DFT results

Crystal & System & Theory & Remark & NQCC C_Q for Ga-71 [MHz] \\
\hline
amorphous InGaZnO4 & Ga atom (bonded to 4 O; 3.91 Å from the defect) at interstitial H (charge -1; as H on metal; nearest metals Zn at 1.6 Å, Zn at 1.8 Å, In at 2.7 Å, In at 2.7 Å and Zn at 3.2 Å) & HSE06 on r2SCAN geometries & such values missed their lab check; a learned potential made the glass; usually not the lowest form at this charge; includes a lasting rearrangement of the glass & 14.4 \\